At the r2SCAN+rVV10 level, the (301) surface of Ca3Au2Bi (space group Pnma) shows an electron work function of 3.04 eV. At the r2SCAN meta-GGA level, BiCa2F (space group P4/nmm, no. 129) shows a theoretical bandgap energy of 0.00 eV. According to r2SCAN+rVV10, cubic Na3SbSe4 (space group I-43m, no. 217) has a shear modulus G of 6 GPa and a Young's modulus E of 18 GPa. At the r2SCAN meta-GGA level, AuCa4 (space group C2/m, no. 12) shows a magnetic moment of 0.00 μB per atom. At the r2SCAN+rVV10 level, CdGa4MnSe8 (space group P-4, no. 81) shows a density of 5.10 g/cm3, a decomposition energy ΔE_d (compound minus competing phases) of 1 meV atom⁻¹ and an E_coh of 3.50 eV per atom. At the r2SCAN+rVV10 level, ordered Ga0.125Al0.875P (space group F-43m, no. 216) shows a B_0 of 92 GPa. At the DFT (PBEsol) level, AlNi4Si3 (space group R3, no. 146) shows a theoretical bandgap energy of 0.00 eV. At the r2SCAN meta-GGA level, Al4GeO7 (space group Pmn2_1, no. 31) shows a mean atomic volume of 13.3 Å^3/atom. According to r2SCAN meta-GGA, a (001) slab of GaLa4Si3 (space group Pmm2, no. 25) has a specific surface energy of 0.66 J m⁻². At the r2SCAN+rVV10 level, a (001) slab of C8F4N2 (space group C2, no. 5) shows an ionization energy of 7.22 eV. According to r2SCAN+rVV10, O3TiTl2 (space group Pnma, no. 62) has a mean atomic volume of 18.6 Å^3/atom. According to r2SCAN+rVV10, AsCrS3 (space group P-1, no. 2) (remark: the magnetic order is undecided) has a magnetic moment of 0.60 μB per atom. At the r2SCAN+rVV10, without spin-orbit coupling, averaged at 300 K level, Hg3SbBr2Cl (space group Pm) shows a mean hole effective mass m_h* of 0.19 m_0. At the r2SCANh level, Li2TeO4 (space group P4122) shows a high-frequency relative permittivity of 3.04, a frequency of the lowest-lying optic mode at the zone centre of 98 cm⁻¹ and a maximum phonon frequency ω_max at Γ (with NAC) of 840 cm⁻¹. According to r2SCAN meta-GGA, As4BeGe2Zn (space group I-4, no. 82) has a lattice thermal conductivity along the a axis at 300 K from the Boltzmann transport equation with r2SCAN of 28.86 W/m·K, a phonon thermal conductivity along b at 300 K from r²SCAN Boltzmann transport calculations of 28.86 W/m·K, a c-axis phonon thermal conductivity κ_ph at T = 300 K (Boltzmann transport equation, r²SCAN meta-GGA) of 25.29 W/m·K, a thermal-conductivity-weighted median phonon mean free path at 300 K from r2SCAN BTE calculations of 290.1 nm, an average LTC at 300 K excluding isotope scattering, from r2SCAN Boltzmann transport calculations of 28.98 W/m·K and a four-phonon (4ph) share of scattering among the phonons responsible for heat transport at 300 K from the Peierls–Boltzmann equation in r2SCAN of 7.8 %. According to TASK, Mo2O11Ta2 (space group R-3m, no. 166) has a theoretical E_g,dir^TASK − E_g,fund^TASK of 0.00 eV.